First-principles data

CaAgAu2Ga (I-4m2)
functional: r2SCAN meta-GGA
Re(ε) at 633 nm: -17
ε″(633 nm): 12